* Ag3Co2Cl8 [C2/m]: r2SCAN+U resistivity–mean free path product along the worst axis 91.1 ×10⁻¹⁶ Ω m², spin polarisation of the current 66 %
* Y2RhGa3 [P63/mmc]: DFT (r2SCAN) resistivity–mean free path product along the worst axis 38.1 ×10⁻¹⁶ Ω m², spin polarisation of the current -16 %
* MgFe3Ru3P4 [#187]: DFT (r2SCAN) resistivity–mean free path product along the worst axis 37.8 ×10⁻¹⁶ Ω m²
* La2FePt3Ge4 [#115]: DFT (r2SCAN) resistivity–mean free path product along the worst axis 79.3 ×10⁻¹⁶ Ω m²
* La10Ge4N3 [#139]: DFT (r2SCAN) resistivity–mean free path product along the worst axis 43.4 ×10⁻¹⁶ Ω m²
* Sr2Au3AlSn4 [#115]: DFT (r2SCAN) resistivity–mean free path product along the worst axis 86.4 ×10⁻¹⁶ Ω m²
* Ca5Au2Sb5 [C2/m]: r2SCAN+rVV10 resistivity–mean free path product along the worst axis 79.0 ×10⁻¹⁶ Ω m²
* Sr2Ag3 [#71]: DFT (r2SCAN) resistivity–mean free path product along the worst axis 29.0 ×10⁻¹⁶ Ω m²